Calculated properties

formula  symmetry  system  theory  remark  result
nickel metasilicate  C2/c  (001) slab, 9.7 Å film  r2SCAN+rVV10  doubtful: the cells may differ in a second way, such as a distortion that only some of them made, so their differences needn't come from the stated change  electron affinity (EA) 5.20 eV
TlSrO2Br  P2_1/m  (010) slab, 8.7 Å film  LAK  -  electron affinity (EA) 3.28 eV
AgThAsO  P4/nmm  -  MACE-MPA-0 (machine-learned potential)  -  mean atomic volume 18.2 Å3/atom
C  Fd-3m  (111) surface, 4.1 Å film, hydrogen-capped  GGA-PBEsol  -  ionization potential 4.09 eV
CrCu2S4  -  2D sheet  GGA-PBEsol  -  ionization potential 5.38 eV
Cd2SrK2O4  C2/m  -  MACE-MPA-0 (machine-learned potential)  -  min. optical phonon freq. at Γ (imag. as negative) 68.83 cm⁻¹
MoSnIn2O8  Cmmm  -  r²SCAN  -  heat of formation -1.90 eV/atom
Ir5Cr  Amm2  -  GGA-PBEsol  -  density of states N(E) averaged over approximately EF ± 0.2 eV 0.881 states/eV per atom; polycrystalline shear modulus in the Voigt-Reuss-Hill approximation 178.0 GPa; E_VRH 460.6 GPa; Poisson's ratio (Voigt–Reuss–Hill average) 0.294; isotropic aggregate VP 5.443 km/s; aggregate shear-wave velocity VS 2.941 km/s